Computed values

the gas-phase abstraction SiHCl3 + Cl → SiCl3 + HCl by transition-state theory with Eckart tunneling on CCSD(T)//ωB97X-D3(BJ) (remark: this method's rates of abstraction were about tenfold off measurements; overstated, as the saddle lies below the reactants) → log10 of the high-pressure-limit rate constant (cm³ molecule⁻¹ s⁻¹) at 100 °C -11.5, log10 of the high-pressure-limit rate constant (cm³ molecule⁻¹ s⁻¹) at 200 °C -11.4, log10 of the high-pressure-limit rate constant (cm³ molecule⁻¹ s⁻¹) at 300 °C -11.4, log10 of the high-pressure-limit rate constant (cm³ molecule⁻¹ s⁻¹) at 400 °C -11.3
fluorinated monoclinic ZrO2(-111), with 18.0 F per nm², reaction Zr(CH3)3* + F* → Zr vacancy + ZrF(CH3)3(g) at a top Zr atom (originally bonded to already come out onto the surface, 6.4 Å from its site, and has 6 F), in a rebuilt form of the surface, 1.33 nm² cell by r²SCAN+rVV10 (remark: not checked against measurements; the surface has many rebuilt forms, and lower ones may exist; the surface is metastable, as it has a lower form) → desorption energy (E_des) of the etch product 2.10 eV
Cu2O(100) surface bearing 5.6 bridging OH groups per nm², representing the native oxide of copper, reaction CoCp(CO)2 → C7H4CoO2* + H* (by C-H scission; CoCp(CO)2 = dicarbonyl(cyclopentadienyl)cobalt), 1.43 nm² of surface per supercell by r²SCAN+rVV10 → Bader charge on the reacting Cu atom in the transition state 0.52 e, Bader charge on the reacting O atom in the transition state -1.17 e, Bader charge on the reacting C atom in the transition state -0.36 e, Bader charge on the reacting H atom in the transition state 0.41 e
perovskite-type CaHfO3, single-domain P-1 film, (110) orientation, biaxial strain of 0%, a ≤ b in pseudocubic notation, fixed cell at 0 K by r²SCAN+rVV10 with PBEsol's Born charges and ε∞ (remark: not checked against measurements) → large-signal out-of-plane permittivity over ±1 MV/cm 31.3, P(1 MV/cm) − P(0) along the film normal 2.68 μC/cm2, stored energy density U (E = 1 MV/cm, out of plane) 1.33 J/cm³
NbRh in P2/m by LAK (remark: not checked against measurements; the lattice has imaginary phonons at 295 K in one or more functionals) → resistivity–mean free path product ρλ, xx component along a, constant-λ approximation 6.84 ×10⁻¹⁶ Ω m², (ρλ)_yy along b, constant mean free path 6.54 ×10⁻¹⁶ Ω m², resistivity–mean-free-path product ρλ, zz, constant-λ approximation 12.0 ×10⁻¹⁶ Ω m², ρxz λ in the constant-mean-free-path approximation -0.340 ×10⁻¹⁶ Ω m², ρλ averaged over directions at constant λ 7.84 ×10⁻¹⁶ Ω m²
rutile TiO2 with 1 Ti replaced by Zr in a supercell of 8 formula units, P1 phase, epitaxially strained in the (101) plane to match MoO2, axes of the ideal rutile parent cell by r²SCAN+rVV10 (remark: not checked against measurements; for one orientation of the dopants) → lattice parameter along the a axis 4.635 Å, b 4.848 Å, length of lattice vector c 2.969 Å, unit-cell volume per formula unit (V/Z) 33.34 Å³, max(abs(α − 90°), abs(β − 90°), abs(γ − 90°)) 1.9 degrees
single Cr atom on freestanding 1T-TiS2 monolayer with two S vacancies at nearest sites on opposite faces, at its landing site by r²SCAN+rVV10 (remark: this method missed its lab check) → magnitude of z relative to the sheet midplane 2.02 Å
wurtzite GaN with Zn on 16.7% of the cation sites and Hf on 16.7% of the cation sites, (0001) film at +2% biaxial strain, one quasi-random Ga32Zn8Hf8N48 cell by r²SCAN+rVV10 (remark: not checked against measurements) → cell parameter a 3.324 Å, unit-cell dimension along the c axis 5.122 Å
self-trapped holes (a peroxide at charge +2) in amorphous InGaZnO4 of low density (5.24 g/cm³) by r2SCAN meta-GGA (remark: a learned potential made the glass; not checked against measurements, and a related check on crystals missed) → inter-site SD of the +2/0 charge transition level (CTL) for sites at the top of the VB 0.20 eV, standard deviation over sites at the valence band maximum of the transition level ε(+2/0) relative to the VBM 0.18 eV
isolated neutral H–Pb diatomic system, lowest state found, V(r)/(Z_1Z_2e²/4πε_0r) by scalar-relativistic r²SCAN (remark: not checked against measurements) → screening function at r = 0.07 Å 0.521, screening function at r = 0.1 Å 0.424, screening function at r = 0.125 Å 0.361, screening function at r = 0.15 Å 0.309, screening function at r = 0.2 Å 0.229, screening function at r = 0.25 Å 0.177
methylated amorphous SiO2 with 2.8 Si-CH3/nm² and 1.4 OH/nm² (model of SiOCH), reaction HCOOH → CH2O2(CH3)* (in which the surface's Si-C bond parts, with what it took from the surface in brackets), surface cell area 1.45 nm², p = 10 Pa by transition-state theory on r²SCAN+rVV10 (remark: this method missed its lab check on sticking probabilities; one patch of a glass that a learned potential made; the slab may have a lower form; with estimated vibrations) → log10 of the site-normalized net reaction rate in s⁻¹ at 150 °C, with competing channels neglected -29.1, log10 of the site-normalized net reaction rate in s⁻¹ at 250 °C, with competing channels neglected -23.8, log10 of the site-normalized net reaction rate in s⁻¹ at 350 °C, with competing channels neglected -20.1, log10 of the site-normalized net reaction rate in s⁻¹ at 450 °C, with competing channels neglected -17.4
rock salt AlN with Er on 41.7% of the cation sites, stress-free, one quasi-random Al28Er20N48 cell by DFT-LDA (remark: the same calculation in r2SCAN+rVV10 missed its lab check) → relative energy with respect to the wurtzite phase 156.9 meV per formula unit
D513 Ni2Al3(11-20) / 7.4 F atoms per nm² / D513 Ni2Al3(11-20) junction, lower layer first, close-packed rows parallel by RPBE (remark: the same calculation in r2SCAN missed its lab check; an idealized interface; a lower structure may exist) → work of separation along the weakest cleavage plane 1.35 J m-2
gaseous ZrCl2(Me-amd), name: dichloro(N,N'-dimethylacetamidinato)zirconium by ωB97M-V//ωB97X-D3(BJ) (remark: not checked against measurements) → AIE 5.88 eV
gaseous YBr3, name: yttrium tribromide by binary-encounter-Bethe (BEB) theory on Hartree-Fock orbitals with an ωB97M-V threshold (remark: not checked against measurements; Hartree-Fock's electronic state may differ from DFT's) → total electron impact ionisation cross-section at 12 eV 0.389 Å², total electron impact ionisation cross-section at 15 eV 3.39 Å², total electron impact ionisation cross-section at 20 eV 7.66 Å², total electron impact ionisation cross-section at 30 eV 12.3 Å², total electron impact ionisation cross-section at 50 eV 15.3 Å², total electron impact ionisation cross-section at 70 eV 15.5 Å²
silicon (100) surface, initially bare with p(2×2) buckled dimers, with 5.1 × 10¹⁴ Br atoms/cm² adsorbed, removal of one surface atom as SiBr2(g), periodic surface cell, 1.18 nm² in area by r²SCAN+rVV10 (remark: not checked against measurements; an upper bound) → ΔE_removal at the most favorable site found, with any ligands drawn from the surface 5.51 eV
O adatom on a freestanding SnO monolayer by r²SCAN+rVV10+SOC (remark: such values missed their lab check) → transition level (+2/0) above Ev 0.17 eV, transition level (+2/0) below Ec 3.24 eV, (+2/0) transition level referenced to vacuum -5.69 eV, transition level (0/−2) above Ev 2.28 eV, transition level (0/−2) below Ec 1.13 eV, (0/-2) transition level referenced to vacuum -3.58 eV
pristine W(110), reaction RuO4 → RuO3* + O*, 1.13 nm² of surface per supercell by rev-vdW-DF2//r²SCAN+rVV10 (remark: not checked against measurements; other bonds change too) → final-state energy with products adsorbed, relative to reactants at infinite separation -9.47 eV
reaction Ru(CH2CHCHCH2)(PhEt)* → Ru(PhEt)* + CH2CHCHCH2* on Ru(10-11), PhEt: ethylbenzene by RPBE//rev-vdW-DF2 (remark: the barrier may be far too high, as the path may not begin at the reactant's lowest pose; the saddle is mainly another motion than the bond's breaking) → energy barrier for the surface reaction from the adsorbed initial state 0.57 eV, apparent activation barrier, referenced to the gas-phase reactant -1.39 eV
polar orthorhombic (Pca21) Hf0.5Zr0.5O2 with Sc on 6.25% of the cation sites and compensating vacancies on 1.56% of the O sites, (001) film at +1% biaxial strain, one quasi-random Hf15Zr15Sc2O63 cell by DFT-LDA (remark: not checked against measurements) → εr^S (static, mean) 23.4, film k value (static, out-of-plane, fixed strain) 24.2, mean high-frequency relative permittivity 5.28, static dielectric tensor component ε11 at fixed strain, with 1 along the long axis a 20.6, constant-strain static dielectric constant, b-axis component 25.5, polar-axis (c) static dielectric constant, strain-clamped 24.2
a 6-atom Pd cluster on Cu(111), lowest form found, unreacted with the surface by DFT (PBEsol) (remark: the same calculation in r2SCAN+rVV10 missed its lab check; a larger cell may hold a lower, longer shape) → per-atom dissociation energy of the supported cluster into isolated adatoms 0.53 eV, energy to remove one atom from the cluster as an isolated adatom 0.81 eV, per-atom energy with the bulk metal as zero 0.44 eV, average energy per atom needed to remove all atoms of the cluster from the surface to vacuum as free atoms 4.00 eV, energy to split into supported clusters of 4 and 2 atoms 1.15 eV, energy to split into supported clusters of 3 and 3 atoms 1.21 eV
cubic AsB, Ta at an interstitial site by HSE06 hybrid DFT (remark: a lower state may be missing; a charge may not be stable; this method missed its lab check) → highest stable defect charge state 2 e
single Ni adatom on free-standing monolayer h-BN with one B monovacancy under 6% biaxial tensile strain by r²SCAN+rVV10 (remark: not checked against measurements; the top is a crossing of two electronic states; leaving the opening costs more) → barrier to cross the sheet from its landing position 0.05 eV
polar Pca2₁ ZrO2 containing Y on 6.25% of cation sites together with compensating O-site vacancies on 1.56% of O sites, coherently strained (111) film, -2% biaxial, disorder represented by one Zr30Y2O63 quasirandom cell, single ferroelectric domain, 1-axis long, 3-axis parallel to the fluorite-referenced polarization by DFT (PBEsol) (remark: not checked against measurements) → C11 383 GPa, C22 375 GPa, C33 366 GPa, C23 133 GPa, C13 137 GPa, C12 171 GPa
La2BiO2 in I4/mmm, r2SCAN structure by DFT (PBEsol) → mean Fermi velocity vF 9.46 ×10⁵ m/s
NH3* + F* → NH2* + HF* on Mo(110) (7.1 F/nm² precoverage), slab area 1.12 × 10⁻¹⁴ cm² per cell by rev-vdW-DF2 (remark: not checked against measurements; the layer rearranges into a higher form than its reference, and a lower one may exist; an adsorbed state may be short-lived) → energy change of the surface reaction, each species adsorbed on its own 0.75 eV
Pd2Al3 in P-3m1, (0001) surface, D513 structure, 15.5 Å slab, relaxed in the 1×1 cell, cut between atomic planes 1.50 Å apart, with Al outermost on both sides, for the Al atom 1.63 Å below the outermost atom by r2SCAN meta-GGA → z − z_bulk (z along the outward surface normal) 0.10 Å, in-plane displacement from the bulk position 0.00 Å, QTAIM atomic charge 1.72 e, shortest Al-Pd interatomic distance 2.551 Å
P42/nmc tetragonal ZrO2, Ga on 6.25% of cation sites, compensating O vacancies on 1.56% of O sites, epitaxially strained to the (111) plane of the polar phase at 0% biaxial strain, in its own lowest-energy orientation, single Zr30Ga2O63 SQS by r²SCAN+rVV10 → average effective coordination number of Ga 4.0, average bond distance of Ga to its bonded neighbors 1.896 Å, average effective coordination number of Zr 6.5, average bond distance of Zr to its bonded neighbors 2.147 Å, average effective coordination number of O 3.2, average bond distance of O to its bonded neighbors 2.128 Å
amorphous In-Ga-Zn-O (In:Ga:Zn = 2:1:3), O atom (of a hydroxyl; neighbours Zn at 1.98 Å (which has 4 O), In at 2.16 Å (5 O), Zn at 2.33 Å (4 O); H at 1.014 Å; 1.01 Å from the defect) at an O vacancy holding two H (charge +2; as one H on metal and a hydroxyl; the missing O was bonded to 1 In and 2 Zn; nearest metals Zn at 1.9 Å, In at 2.2 Å, Zn at 2.4 Å, In at 3.1 Å and Zn at 3.6 Å) by r2SCAN meta-GGA (remark: such values missed their lab check; a learned potential made the glass) → ¹⁷O quadrupolar coupling constant C_Q -3.65 MHz, EFG asymmetry parameter η 0.65
La-Ag-Al compound LaAg3Al2 in P6/mmm, hexagonal, r2SCAN-relaxed structure by r²SCAN+SOC → mean Fermi velocity vF 5.80 ×10⁵ m/s
surface reaction Ta(CH3)3Cl2(ads) + AlI3(ads) → Ta(CH3)3Cl(ads) + AlClI3(ads) on Al-terminated Al3Ta(110) by optB88-vdW//rev-vdW-DF2 (remark: this method puts whole depositions too far uphill; an adsorbed state has a lower form, perhaps behind a barrier; a bond is so stretched that an adsorbate may be little more than its pieces) → energy change of the surface reaction, each species adsorbed on its own -1.08 eV
monolayer MoS2 with an adsorbed Ni_4 cluster, unreacted on the surface by rev-vdW-DF2 (remark: the same calculation in r2SCAN+rVV10 missed its lab check) → energy of the heaped or upright form less the flat-lying form 0.45 eV